Calculated properties

formula, system, method, remark, work function [eV]
ordered Ge2PBr0.5Cl0.5, "substitutional C on the P site (C_P) (site 1 of 2) in a sheet, 12.5% C", r²SCAN, doubtful, 5.33